Calculated properties

According to DFT-HSE06, the (11-20) surface of Ru2CoNi (R-3m) (5.2 Å film) (remark: doubtful: it includes the strain energy of another functional's geometry) has a specific surface energy of 2.39 J m-2.

According to AM05, the (110) surface of Sc2RuCo (Fm-3m) (8.8 Å slab) (remark: doubtful: it includes the strain energy of another functional's geometry) has a specific surface energy of 2.20 J m-2.

According to HISS, the (110) surface of Ta8Ru (I4/mmm) (13.8 Å film) (remark: doubtful: it includes the strain energy of another functional's geometry) has a specific surface energy of 2.98 J m-2.

According to vdW-DF-C09, the (100) surface of LaIrAuGa2 (P4/nmm) (8.6 Å slab) (remark: doubtful: it includes the strain energy of another functional's geometry) has a specific surface energy of 1.41 J m-2.

At the DFT-PBEsol level, the (11-20) surface of Mg2Pb3S3Se2 (R-3m) (8.0 Å slab) shows a specific surface energy of 0.41 J m-2.

According to DFT (LDA), the (11-20) surface of 15R-ZnS (R3m) (3.8 Å film) (remark: doubtful: it includes the strain energy of another functional's geometry) has a specific surface energy of 0.52 J m-2.

According to HISS, the (001) surface of Rh2MoO6 (P4_2/mnm) (4.5 Å slab) (remark: doubtful: it includes the strain energy of another functional's geometry) has a specific surface energy of 2.05 J m-2.

At the DFT-r2SCAN level, the (100) surface of Ag2CdSiS4 (I-42m) (5.5 Å slab) shows a specific surface energy of 0.60 J m-2.

At the r²SCAN+D3(BJ) level, the (010) surface of gallium monoxide (Immm) (6.0 Å slab) shows a specific surface energy of 0.76 J m-2.

According to DFT-r2SCAN, the (001) surface of RhCo (C2/m) (8.6 Å slab) (remark: doubtful: it includes the strain energy of another functional's geometry) has a specific surface energy of 2.16 J m-2.

According to WC, the (110) surface of V2MoMn (F-43m) (4.2 Å slab) (remark: doubtful: it includes the strain energy of another functional's geometry) has a specific surface energy of 3.12 J m-2.

At the DFT-HSE06 level, the (11-20) surface of MgScAu2Si2 (P-6m2) (4.2 Å slab) (remark: doubtful: it includes the strain energy of another functional's geometry) shows a specific surface energy of 1.35 J m-2.

According to DFT-PBEsol, the (010) surface of TiMo3 (Immm) (6.6 Å slab) has a specific surface energy of 3.02 J m-2.

At the HSEsol level, the (010) surface of AgHg2InS4 (Cm) (6.2 Å slab) (remark: doubtful: it includes the strain energy of another functional's geometry) shows a specific surface energy of 0.29 J m-2.

At the DFT-r2SCAN level, the (010) surface of ZrWMoN2 (Cc) (10.4 Å slab) shows a specific surface energy of 2.49 J m-2.

According to DFT-r2SCAN, the (001) surface of MgZrTiO5 (C2/m) (10.2 Å slab) has a specific surface energy of 1.69 J m-2.

According to BLYP, the (100) surface of KCaBrI2 (P21/m) (17.5 Å film) (remark: doubtful: it includes the strain energy of another functional's geometry) has a specific surface energy of 0.05 J m-2.

At the HISS level, the (101) surface of Ti4NiZn (P4/mmm) (11.4 Å slab) (remark: doubtful: it includes the strain energy of another functional's geometry) shows a specific surface energy of 2.37 J m-2.

According to DFT-PBEsol, the (100) surface of BVO (C2) (6.3 Å slab) has a specific surface energy of 0.36 J m-2.

According to DFT-r2SCAN, the (010) surface of GaAl4AsSb4 (Imm2) (10.7 Å film) has a specific surface energy of 0.68 J m-2.

According to DFT-r2SCAN, the (11-20) surface of Ba2PtSi (R3m) (8.6 Å slab) has a specific surface energy of 0.55 J m-2.

According to DFT-r2SCAN, the (010) surface of MgCdHgTe3 (Cm) (9.2 Å film) has a specific surface energy of 0.26 J m-2.

According to DFT-r2SCAN, the (0001) surface of Ta2W2Mo (R-3m) (13.7 Å slab) has a specific surface energy of 3.49 J m-2.

According to r²SCAN+rVV10, the (101) surface of Fe4Rh5Cu (P4/mmm) (11.7 Å film) (remark: doubtful: it includes the strain energy of another functional's geometry) has a specific surface energy of 2.83 J m-2.